First-principles data

We ran rev-vdW-DF2 on SrAu2Te2 (strontium gold telluride) (space group P-3m1, #164) and found that its E_f is -0.63 eV atom⁻¹.
When ScFeO3 (scandium iron oxide) (space group Amm2, #38) is calculated with GGA-PBEsol (remark: not the ground state; without LO-TO splitting), the highest optical phonon frequency at Γ is 649 cm-1.
We ran GGA-PBEsol on Cd2AsI (space group I-42d, #122) and found that its volume is 32.9 Å³ per atom.
We ran AM05 on GaPSSe3 (space group P1, #1) (remark: without LO-TO splitting) and found that its highest optical phonon frequency at Γ is 507 cm-1.
When SnRaLiNaSe4 (space group I-4, #82) (under uniaxial strain of +3.6% in the [001] direction) is calculated with GGA-PBEsol, the lowest optical-branch frequency at the BZ center (negative for an imaginary mode) is 52.79 cm-1, the average electronic part of the relative permittivity is 5.746, the mean long-wavelength refractive index is 2.397 and the Δn (ne − no) is -0.012.
When the Ta-Ti-Ru compound TaTiRu10 (space group Imm2, #44) is calculated with HSE12s, the calculated band-gap energy is 0.00 eV.
When HgCdCuAs2O8 (space group P1, #1) is calculated with r2SCAN+D3(BJ), the me* is 0.34 mₑ.
When Rh2LaSi2C (space group I4/mmm, #139) (using the LaRh2Si2N cell parameters) is calculated with GGA-PBEsol (remark: without LO-TO splitting), the highest optical phonon frequency at Γ is 1132 cm-1.
We ran HSEsol on Au2Ge2BiSb (space group Pm, #6) (under uniaxial strain of +1% in the [001] direction, other dimensions fixed) (remark: doubtful: it relaxed to a cell whose proportions differ from the given one's by over 8%) and found that its density of states within about 0.2 eV of the Fermi energy is 0.385 states/eV per atom, its energy difference ΔE with respect to the unstrained lattice is 0.636 meV/atom and its uniaxial stress (+ tensile, − compressive) is 0.914 GPa.
We ran WC on AgAu3SnSb (silver gold tin antimonide) (space group Pmm2, #25) and found that its density of states within about 0.4 eV of the Fermi energy is 0.325 states/eV per atom.
We ran GGA-PBEsol on the Ba-Sr-Mg-Ca compound Ba6Sr2MgCa3 (space group Imm2, #44) (under uniaxial strain of -0.75% in the [100] direction) and found that its energy difference ΔE with respect to the unstrained lattice is 0.079 meV/atom and its uniaxial stress (+ tensile, − compressive) is -0.075 GPa.
When Zr2NbMo5 (space group C2/m) (on the lattice of Ti2NbMo5) is calculated with GGA-PBEsol, the electron-phonon coupling parameter is 0.483 and the electron MFP at 300 K is 8.950 nm.
When BeCdSe2 (beryllium cadmium selenide) (space group Pmc21, #26) is calculated with OFR2, the volume is 22.1 Å³ per atom.
When MgRbN3O6 (space group R3, #146) is calculated with SevenNet-0 (machine-learned potential), the lowest optical-branch frequency at the BZ center (negative for an imaginary mode) is 66.19 cm-1.
When ordered Ta1.5Nb0.5C (space group Pm, #6) is calculated with r²SCAN, the volume is 13.9 Å³ per atom.
We ran GGA-PBEsol on beta-cristobalite silicon dioxide (space group I-42d, #122) and found that its lowest optical-branch frequency at the BZ center (negative for an imaginary mode) is 132.1 cm-1.
When ordered BeHg2Se2.5Te0.5 (space group P3m1, #156) is calculated with DFT-LDA (remark: doubtful: it includes the strain energy of another functional's geometry), the E_f is -0.21 eV atom⁻¹.
When SnPb2SSe2 (space group I4mm, #107) is calculated with r²SCAN, the E_f is -0.59 eV atom⁻¹.
When BeZn2S3 (beryllium zinc sulfide) (space group P3m1, #156) is calculated with PBEsol+D3, the calculated band-gap energy is 2.67 eV.
When ScRbGeCl6 (space group P312, #149) (-1.5% (10-10) biaxial strain) is calculated with evGW0@r2SCAN, the calculated lowest direct band-gap energy E_dir is 6.458 eV.
When YNiSi (yttrium nickel silicide) (space group P4/nmm, #129) is calculated with OFR2, the E_f is -0.81 eV atom⁻¹.
We ran WC on Sr2LaNbO6 (strontium lanthanum niobium oxide) (space group R-3, #148) and found that its me* is 0.82 mₑ.
We ran SevenNet-l3i5 (machine-learned potential) on TaCo2B2 (tantalum cobalt boride) (space group I4/mmm, #139) (-2.25% biaxial strain in (110), no Poisson relaxation) (remark: without LO-TO splitting) and found that its highest optical phonon frequency at Γ is 858 cm-1.
We ran r2SCAN+SOC on LiCaRuGa3 (space group R3m) (-1.5% biaxial strain in the (0001) plane) and found that its density of states within about 0.2 eV of the Fermi energy is 0.561 states/eV per atom, its energy difference ΔE with respect to the unstrained lattice is 3.758 meV/atom and its average in-plane stress (tensile positive) is -2.346 GPa.